DFT results

formula	symmetry	functional	remark	ΔHf [eV/atom]
orthorhombic ordered In₀.₂₅Al₀.₇₅P₀.₅As₀.₅	Pmm2, #25	DFT-PBE	-	-0.46
tetragonal TaFePtNi	P4mm, #99	DFT-PBEsol	doubtful: it includes the strain energy of another functional's geometry	-0.21